Computed values

## Au8AgZn6, film with its surfaces parallel to the (0001) planes, ~11 Å thick, indexed on the ordered crystal's axes
DFT-PBEsol results
average DOS within approximately ±0.2 eV of the Fermi level: 0.299 states/eV per atom

## Pt2ZnGa2, film with its surfaces parallel to the (100) planes, ~14 Å thick, indexed on the ordered crystal's axes
DFT-PBEsol results
average DOS within approximately ±0.2 eV of the Fermi level: 0.366 states/eV per atom

## Rh3Zn2Sb [P-3m1, #164]
r2SCAN+SOC results
average DOS within approximately ±0.2 eV of the Fermi level: 0.519 states/eV per atom

## Sc5PtAu4 [P4/mmm, #123], (110) slab, film 4.7 angstroms in thickness
vdW-DF-cx results
remark: doubtful
average DOS within approximately ±0.2 eV of the Fermi level: 0.949 states/eV per atom

## V2NbTa2C5 [I4/mmm]
r2SCAN+SOC results
average DOS within approximately ±0.2 eV of the Fermi level: 0.460 states/eV per atom

## RhPt2 [I41/amd, #141], (001) slab, film 11.6 angstroms in thickness
r2SCAN+rVV10 results
average DOS within approximately ±0.2 eV of the Fermi level: 1.888 states/eV per atom

## Ni2AuCu8 [C2/m], (001) surface, 16.5 Å film
vdW-DF3-opt1 results
average DOS within approximately ±0.2 eV of the Fermi level: 0.464 states/eV per atom

## In3AsS2 [Immm, #71], (010) slab, film 11.1 angstroms in thickness
DFT-r2SCAN results
remark: doubtful
average DOS within approximately ±0.2 eV of the Fermi level: 0.186 states/eV per atom

## YNi4As2 [P42/mnm, #136], (001) slab, film 7.5 angstroms in thickness
SOGGA results
average DOS within approximately ±0.2 eV of the Fermi level: 0.973 states/eV per atom

## Sc4ZrZn [P4/mmm, #123], (110) slab, film 6.8 angstroms in thickness
DFT-HSE06 results
average DOS within approximately ±0.2 eV of the Fermi level: 1.346 states/eV per atom

## V3Ir [Fm-3m], (110) surface, 8.4 Å film
HISS+SOC results
average DOS within approximately ±0.2 eV of the Fermi level: 0.487 states/eV per atom

## InAlSe2 [I4/mcm, #140], (100) slab, film 12.2 angstroms in thickness
SG4 results
remark: doubtful
average DOS within approximately ±0.2 eV of the Fermi level: 0.130 states/eV per atom

## Ag3SF2 [Immm, #71], (010) slab, film 4.9 angstroms in thickness
optB88-vdW results
average DOS within approximately ±0.2 eV of the Fermi level: 0.264 states/eV per atom

## VMo4 [C2/m, #12], (001) slab, film 5.3 angstroms in thickness
DFT (LDA) results
average DOS within approximately ±0.2 eV of the Fermi level: 1.026 states/eV per atom

## PtPdIn [C2/m, #12]
r2SCAN+SOC results
average DOS within approximately ±0.2 eV of the Fermi level: 0.323 states/eV per atom

## TaRhAl2 [P4/mmm, #123], (110) slab, film 12.4 angstroms in thickness
DFT-r2SCAN results
remark: doubtful
average DOS within approximately ±0.2 eV of the Fermi level: 0.461 states/eV per atom